Calculated properties

Formula & Symmetry & Functional & Result \\
\hline
Ba₆Os₂ON₆ & R-3, No. 148 & r²SCAN & average self-force constant of Ba 74 N/m; average self-force constant of Os 404 N/m; average self-force constant of O 62 N/m; average self-force constant of N 159 N/m \\
antifluorite dilithium sulfide & - & r²SCAN & average self-force constant of Li 51 N/m; average self-force constant of S 98 N/m \\
beta-gallium monoselenide & P6₃/mmc, No. 194 & r2SCAN+rVV10 & average self-force constant of Ga 152 N/m; average self-force constant of Se 134 N/m \\
titanium(IV) fluoride & P2₁/c, No. 14 & r2SCAN+rVV10 & average self-force constant of Ti 535 N/m; average self-force constant of F 163 N/m \\
Sc₃MgC & Pm-3m, No. 221 & r²SCAN & average self-force constant of Sc 113 N/m; average self-force constant of Mg 66 N/m; average self-force constant of C 127 N/m \\
Mg₂NiCr₃S₈ & R-3m, No. 166 & r²SCAN & average self-force constant of Mg 111 N/m; average self-force constant of Ni 160 N/m; average self-force constant of Cr 193 N/m; average self-force constant of S 138 N/m \\
double perovskite Sr₂TbRuO₆ & - & r²SCAN & average self-force constant of Sr 98 N/m; average self-force constant of Tb 261 N/m; average self-force constant of Ru 555 N/m; average self-force constant of O 173 N/m \\
olivine-type NaEuGeO₄ & - & r²SCAN & average self-force constant of Na 59 N/m; average self-force constant of Eu 212 N/m; average self-force constant of Ge 568 N/m; average self-force constant of O 211 N/m \\
BaMg₂P₂ & P-3m1, No. 164 & r2SCAN+rVV10 & average self-force constant of Ba 74 N/m; average self-force constant of Mg 90 N/m; average self-force constant of P 110 N/m \\
RbAgThSe₃ & Cmcm, No. 63 & r2SCAN+rVV10 & average self-force constant of Rb 27 N/m; average self-force constant of Ag 65 N/m; average self-force constant of Th 161 N/m; average self-force constant of Se 94 N/m \\
La₂SeSF₂ & P4mm, No. 99 & r²SCAN & average self-force constant of La 135 N/m; average self-force constant of Se 110 N/m; average self-force constant of S 86 N/m; average self-force constant of F 68 N/m \\
Rb₁₀SrSn₁₂ & I-43m, No. 217 & r²SCAN & average self-force constant of Rb 20 N/m; average self-force constant of Sr 77 N/m; average self-force constant of Sn 69 N/m \\
Mn₃Al₂Si₃ & P-1, No. 2 & r²SCAN & average self-force constant of Mn 213 N/m; average self-force constant of Al 142 N/m; average self-force constant of Si 168 N/m \\
Ba₆Mg₇H₂₆ & Immm, No. 71 & r²SCAN & average self-force constant of Ba 82 N/m; average self-force constant of Mg 119 N/m; average self-force constant of H 50 N/m \\
Ca2MnTa2O8 & C2/c & r2SCAN+U & average self-force constant of Ca 166 N/m; average self-force constant of Mn 106 N/m; average self-force constant of Ta 554 N/m; average self-force constant of O 215 N/m \\
CdVO₃Cl & Pnma, No. 62 & r²SCAN & average self-force constant of Cd 111 N/m; average self-force constant of V 669 N/m; average self-force constant of O 252 N/m; average self-force constant of Cl 64 N/m \\